DFT results

At the hybrid DFT (HSE06) level, Be11Se12Yb (P31m) shows a magnetic moment of 0.00 μB per atom.

At the hybrid DFT (HSE06) level, N8PbSi5Sr (Pmn21) shows a magnetic moment of 0.00 μB per atom.

At the DFT (r2SCAN) level, Ga16Lu6Os6Si (R3m) shows a magnetic moment of 0.00 μB per atom.

According to DFT (r2SCAN), Mg3ZnS4 (Pmn21) has a magnetic moment of 0.00 μB per atom.

According to r²SCAN+rVV10, RuSiTe (P21/c) has a magnetic moment of 0.00 μB per atom.

According to r²SCAN+rVV10, Ac9As2N3Sb4 (Pnma) has a magnetic moment of 0.00 μB per atom.

At the DFT (r2SCAN) level, NiSb2Zr6 (P-62m) shows a magnetic moment of 0.00 μB per atom.

At the r²SCAN+rVV10 level, CsDySe3Zn (Cmcm) (remark: 4f moments left out) shows a magnetic moment of 0.00 μB per atom.

At the r²SCAN+rVV10 level, matlockite (lead chlorofluoride) (P4/nmm) shows a magnetic moment of 0.00 μB per atom.

At the DFT (r2SCAN) level, Co2GeSiTa2 (P-4m2) shows a magnetic moment of 0.00 μB per atom.

According to DFT (r2SCAN), lanthanum dialuminide (P6/mmm) has a magnetic moment of 0.00 μB per atom.

According to DFT (r2SCAN), Al2BiO6Y (R3) has a magnetic moment of 0.00 μB per atom.